Calculated properties

At the HSE06-D3(BJ)//r2SCAN+rVV10 level, the reaction O-[C4H12NSi]* + AlMe2(OiPr) → O-AlMe(OiPr)* + [C4H12NSi]Me (AlMe2(OiPr) = isopropoxodimethylaluminium) at a full inhibitor layer of bis(dimethylamino)dimethylsilane (bound by SiMe2(NMe2)2 + H* → SiC4H12N* + C2H7N; 2.1 per nm²), less one molecule per cell, on amorphous SiO2 with 4.1 OH per nm² (1.45 nm² cell) (remark: not checked against measurements; one patch of a glass that a learned potential made; the reference layer relaxed to a lower form; the slab has a lower form) shows a transition-state energy relative to the separated reactants of 0.69 eV, a reaction barrier from the adsorbed state of 2.29 eV, an energy change of reaction from isolated reactants to adsorbed products of -1.39 eV and an E(separated products) − E(separated reactants) of -0.77 eV.